Q: What does ωB97X-D3(BJ) give for an intermediate of the gas-phase ligand exchange Ti(N(CH3)2)2Cl2 + Al(CH3)3 → Ti(N(CH3)2)2(CH3)Cl + Al(CH3)2Cl (spin multiplicity 1, containing both the breaking and the forming bonds)?
A: The aluminum–chlorine distance for the bond that the reaction forms is 2.24 Å and the aluminum-chlorine bond order from Mayer analysis for the bond that the reaction forms is 0.65.

Q: What does ωB97X-D3(BJ) give for the reactant complex of the gas-phase protolysis Al(CH3)2Cl + CH3SH → Al(CH3S)(CH3)2 + HCl (singlet)?
A: The Al–Cl separation for the bond that undergoes scission in the reaction is 2.16 Å, the Mayer bond order of the Al–Cl bond broken in the reaction is 1.02, the H–S separation for the bond that undergoes scission in the reaction is 1.34 Å, the Mayer bond order of the H–S bond broken in the reaction is 0.95, the aluminum–sulfur distance for the bond that the reaction forms is 2.48 Å and the aluminum-sulfur bond order from Mayer analysis for the bond that the reaction forms is 0.47.

Q: What does ωB97X-D3(BJ) give for the complex of YCl₂I with AlClI₂ formed when YCl₃ and AlI₃ exchange ligands in the gas phase (calculated as a singlet)?
A: The aluminum–chlorine distance for the bond that the reaction forms is 2.17 Å and the aluminum-chlorine bond order from Mayer analysis for the bond that the reaction forms is 0.93.

Q: What does ωB97X-D3(BJ) give for an intermediate structure of the gas-phase ligand exchange WCl₆ + Al(N(CH₃)₂)3 ⟶ W(N(CH₃)₂)Cl₅ + Al(N(CH₃)₂)2Cl (spin multiplicity 1, containing both the breaking and the forming bonds)?
A: The aluminum–chlorine distance for the bond that the reaction forms is 2.24 Å and the aluminum-chlorine bond order from Mayer analysis for the bond that the reaction forms is 0.69.

Q: What does ωB97X-D3(BJ) give for the product complex of the gas-phase ligand exchange SnCl2 + Al(C2H5)3 → Sn(C2H5)Cl + Al(C2H5)2Cl (singlet)?
A: The aluminum–chlorine distance for the bond that the reaction forms is 2.29 Å and the aluminum-chlorine bond order from Mayer analysis for the bond that the reaction forms is 0.64.

Task: estimate the ωB97X-D3(BJ) result for the complex of Al(C₂H₅)₂Cl with Zn(C₂H₅)Cl formed when Al(C₂H₅)Cl₂ and Zn(C₂H₅)₂ exchange ligands in the gas phase (calculated as a singlet).
Answer: Al–Cl separation for the bond that undergoes scission in the reaction 2.30 Å, Mayer bond order of the Al–Cl bond broken in the reaction 0.60, Zn–C separation for the bond that undergoes scission in the reaction 3.65 Å, Mayer bond order of the Zn–C bond broken in the reaction 0.00, aluminum–carbon distance for the bond that the reaction forms 1.96 Å and aluminum-carbon bond order from Mayer analysis for the bond that the reaction forms 1.05